Simulation summary

Task: estimate the r2SCAN with HSE06 band edges result for NbB2 on Ge(001) (remark: this method failed its lab check).
Answer: Ec − EF at the interface 0.56 eV and EF − Ev at the interface 0.09 eV

Q: What does r2SCAN+rVV10 give for 2L-TaCoTe3?
A: The perpendicular interlayer spring constant per unit area (k⊥) is 48.7 GPa/nm, the interlayer shear force constant per unit area is 21.6 GPa/nm and the interlayer gap d_gap (nucleus to nucleus) is 2.644 angstrom.

Q: What does r2SCAN+rVV10 give for a film of cubic YSe(100) on L12 VRh3(100)?
A: The separation work is 2.83 J m⁻², the shortest distance across the interface is 2.51 angstrom and the work function difference (YSe minus VRh3) is -2.14 eV.

Task: estimate the r2SCAN+rVV10 with dielectric-dependent hybrid r2SCAN band edges result for tetragonal AlGaAs2(001) [zincblende (100)] on a chalcopyrite MgGeP2(001) substrate (remark: not checked against measurements).
Answer: valence-band offset (AlGaAs2 minus MgGeP2) 0.46 eV and conduction-band offset (AlGaAs2 minus MgGeP2) 0.05 eV